At the DFT (PBEsol) level, H-phase AlTi2N (-2% equibiaxial strain in (0001)) shows a volume of 12.5 Å³ per atom.
At the r2SCAN meta-GGA level, trigonal HgCd2F6 [P-3m1, #164] (-1.5% equibiaxial strain in (0001)) shows a strain perpendicular to the (0001) plane of 2.184 %.
According to DFT (PBE), ZnCdSn2O6 [Cm] has a ΔHf of -1.42 eV atom⁻¹.
According to DFT (PBEsol), tetragonal MoTiN [I41md, #109] ([100] axis strained uniaxially by -1.2%) has a DOS near EF (about ±0.2 eV) of 0.819 states/eV per atom, an elastic strain energy of 1.694 meV per atom and a longitudinal stress in uniaxial tension (+) or compression (−) of -3.418 GPa.
At the DFT (PBEsol) level, MnSe [P63/mmc] shows a Hill shear modulus of 34.17 GPa, a Young's modulus E in the Hill approximation of 84.71 GPa, a maximum local spin moment of 3.731 Bohr magnetons, a polycrystalline Poisson's ratio ν (Hill average) of 0.239, a longitudinal wave velocity of the polycrystalline aggregate of 3.982 km s⁻¹ and a polycrystalline shear wave velocity of 2.330 km s⁻¹.
At the SCAN level, trigonal Zn2CaSb2 [P-3m1, #164] (at 6 GPa) (remark: doubtful) shows a DOS near EF (about ±0.2 eV) of 0.032 states/eV per atom.
At the AM05 level, cubic AlGe2TaO6 [Fm-3m, #225] shows a volume of 11.2 Å³ per atom.
According to PBE0, rhombohedral AlInN2 [R3m, #160] has a computed min. direct gap of 2.170 eV. In experiments on Al0.5In0.5N (alloy, wurtzite, P63mc), the optical gap is 2.56 eV (film, sputtered on sapphire, degenerate n-type 10^20-10^21 cm-3, Burstein-Moss shifted).
According to DFT (PBE), orthorhombic TiPbO3 [Amm2, #38] (at the lattice parameters of PbZrO3) has a computed min. direct gap of 2.817 eV.
At the MACE-MPA-0 (machine-learned potential) level, trigonal AlGaInP3 [P3m1, #156] shows a ΔHf of -0.40 eV atom⁻¹.
According to GW (G₀W₀@PBE), wurtzite CdS [P63mc, #186] has a computed E_gap of 1.96 eV. Measurements on CdS (P63mc) find a band gap of 2.45 eV (wurtzite, direct).
At the DFT (PBE) level, tetragonal AlAg2Li [P4/mmm, #123] (+1.5% equibiaxial strain in (001)) (remark: without LO-TO splitting) shows an ω_max(Γ) of 349 cm-1.
According to DFT (PBE), tetragonal BiCdBaF [P4/nmm, #129] ([001] axis strained uniaxially by -1%) has an elastic strain energy of 0.220 meV per atom and a longitudinal stress in uniaxial tension (+) or compression (−) of -0.255 GPa.
At the PET-OMat-S (machine-learned potential) level, monoclinic NbScO4 [P21/c, #14] shows a B0 of 192 GPa.
At the r2SCAN meta-GGA level, Sn2CGe [R3m] shows a DOS near EF (about ±0.2 eV) of 0.163 states/eV per atom and an avg. Fermi velocity vF of 4.483 10⁵ m/s.
According to DFT (PBEsol), CoPdNiSi6 [P3m1] has a ΔHf of -0.45 eV atom⁻¹.